{"formula": "model SiOCH surface (methylated a-SiO2, 2.8 Si-CH3 and 1.4 OH per nm²) bearing O-MoF5* formed from O-H* and MoF6 with release of HF", "case": "H2 adsorbed, 1.45 nm² supercell", "xc": "r2SCAN+rVV10", "remark": "one patch of a glass that a learned potential made; the slab may have a lower form", "μ_cell(after adsorption) − μ_cell(before adsorption), positive for the positive end outward [e Å]": -0.02, "ΔZPE for adsorption [eV]": 0.04, "harmonic ΔS of adsorption at 250 °C and 1 bar [J/(mol K)]": -64}